| Crystal | Case | Functional | Remark | Result |
|---|---|---|---|---|
| solid In(C7H11N2)(Me)2 (C7H11N2 has SMILES CN(C)Cc1ccc[n-]1) | hypothetical molecular crystal built by substitution into the Al analogue's structure, P21/c, 4 f.u. per primitive cell | rev-vdW-DF2 | the real compound may be bridged, and far less volatile | ⟨In–N⟩ 2.285 Å; ⟨In–C⟩ 2.171 Å; shortest intermolecular C···H distance 2.69 Å; nearest H–H distance between neighbouring molecules 2.22 Å; nearest C–C distance between neighbouring molecules 3.39 Å; shortest intermolecular In···C distance 3.65 Å |
| solid In(iPr-guan)2(NMe2) | hypothetical molecular crystal built by substitution into the Ga analogue's structure, P21/c, 4 f.u. per primitive cell | rev-vdW-DF2 | - | ⟨In–N⟩ 2.231 Å; nearest H–H distance between neighbouring molecules 2.19 Å; shortest intermolecular C···H distance 2.88 Å; nearest C–C distance between neighbouring molecules 3.58 Å |